DFT results

[TASK on r2SCAN geometries] tin-doped InSb (F-43m) with a dopant concentration of 2.3×10²⁰ atoms/cm³ (1.56% of the indium replaced), periodic array of neutral dopants, at the undoped r2SCAN+rVV10 lattice, no spin-orbit coupling (remark: the same calculation in HSE06 missed its lab check): theoretical change in the band gap (undoped host with as many electrons in jellium) = -0.005 eV
[DFT (LDA)] polar orthorhombic Hf₀.₅Zr₀.₅O₂ (S.G. 29, Pca21), 1.56% O site vacancies, uncompensated, (111) film at -2% biaxial strain, one quasi-random Hf16Zr16O63 cell, uniform polarization reversal through the tetragonal structure (remark: the same calculation in r2SCAN+rVV10 missed its lab check; real films switch at far lower fields): intrinsic coercive field from the path's steepest slope (forward) = 12.0 MV/cm, intrinsic coercive field from the path's steepest slope (backward) = 12.9 MV/cm
[DD-RSH-CAM] A-La₂O₃, magnesium substituting for lanthanum: distance from the Mg atom to its nearest neighbour, O (charge +2) = 1.96 Å, displacement of the Mg atom from the lattice site (charge +2) = 0.51 Å, distance from the Mg atom to its nearest neighbour, O (charge +1) = 1.96 Å, displacement of the Mg atom from the lattice site (charge +1) = 0.51 Å, distance from the Mg atom to its nearest neighbour, O (charge -1) = 2.01 Å, displacement of the Mg atom from the lattice site (charge -1) = 0.67 Å
[HSE06//r2SCAN+rVV10] amorphous Al₂O₃ with 5.4 oxygen atoms per nm² of its clean surface exchanged for chlorine at 2 Cl per O, removal of one surface atom as AlCl3(g), 1.11 nm² cell (remark: not checked against measurements; a rebuilt layer, which a real surface needn't reach; an upper bound; one patch of a glass that a learned potential made): removal energy (at the easiest site found, with any ligands taken from the surface) = 1.84 eV
[DD-r2SCAN] quartz (SiO₂) in P3₂21, tin substituting for silicon complexed with a missing oxygen atom, in its lowest form at each charge (remark: not checked against measurements): transition level above valence band (0/-1) = 8.27 eV, pressure coefficient of the transition level's height above the valence band (0/-1) = 50 meV/GPa, pressure coefficient of the transition level's depth below the conduction band (0/-1) = 79 meV/GPa
[DFT (r2SCAN)] 4H-SiC, arsenic substituting for silicon complexed with vanadium substituting for silicon, in its lowest form at each charge (remark: the pair may not be bound; not checked against measurements): relaxation volume (charge +2, Fermi level at the valence band top) = 4.6 Å³, relaxation volume (charge +2, Fermi level at the conduction band bottom) = 5.3 Å³, slope of the formation energy with tensile biaxial strain in the (001) plane (charge +2, Fermi level at the valence band top) = -208 meV/%, slope of the formation energy with tensile strain under uniaxial stress along [100] (charge +2, Fermi level at the valence band top, minimum over orientations) = -84 meV/%, slope of the formation energy with tensile strain under uniaxial stress along [100] (charge +2, Fermi level at the valence band top, maximum over orientations) = -83 meV/%
[DFT (r2SCAN)] TiB₂ in P6/mmm, vacancy-assisted zinc migration, on Ti's site, paired with a vacancy of Ti, rich limits set by the pure elements or spontaneous vacancies, ignoring other compounds (remark: this method missed its lab check; may not be converged with the cell's size; an upper bound; diffusion in real samples may be far faster): activation energy of diffusion with equilibrium vacancies (Ti-rich) = 10.36 eV, activation energy of diffusion with equilibrium vacancies (B-rich) = 6.99 eV
[ωB97M(2) with measured sublimation enthalpies] reaction Pt(MeCp)(CH3)3(g) + 9 (CH3)2NNH2(g) → Pt(s) + 9 CH3NCH2(g) + 9 HCN(g) + 17 H2(g) (remark: the same calculation in ωB97M-V missed its lab check): reaction enthalpy at 298 K = 11.31 eV
[optB88-vdW//rev-vdW-DF2] reaction 1/2 [RhCl(CO)2]2(g) + 1/2 H2O(g) → Rh(s) + 1/2 CO2(g) + 3/2 CO(g) + HCl(g) (remark: this method missed its lab check, putting depositions too far uphill): electronic reaction energy = 1.31 eV, reaction free energy with each gas at 1 bar (200 °C) = -0.12 eV, reaction free energy with each gas at 1 bar (300 °C) = -0.38 eV, reaction free energy with each gas at 1 bar (400 °C) = -0.64 eV
[PBEsol on rescaled r2SCAN geometries] TiSi₂ in Cmcm, V_Ti–N complex, N next to 3 Si and 1 Ti (remark: not checked against measurements): binding energy of interstitial N to the vacancy (positive if they attract, without zero-point energy) = 0.88 eV, binding energy of interstitial N to the vacancy (positive if they attract, with zero-point energy from r2SCAN) = 0.88 eV
[hybrid DFT (HSE06)] Si, substitutional gold dopant complexed with chromium in an interstitial position, in its lowest form at each charge: lowest principal value of the elastic dipole (positive if it expands the crystal) (charge -1, Fermi level at the valence band top) = 1.8 eV, middle principal value of the elastic dipole (positive if it expands the crystal) (charge -1, Fermi level at the valence band top) = 7.5 eV, highest principal value of the elastic dipole (positive if it expands the crystal) (charge -1, Fermi level at the valence band top) = 10.1 eV
[ωB97M-V//ωB97X-D3(BJ)] gas-phase reaction WOCl₄(pyridine) + e⁻ → WCl₄(pyridine)⁺ + O⁻ + e⁻, py: pyridine (remark: not checked against measurements): thermochemical threshold energy at 0 K = 11.51 eV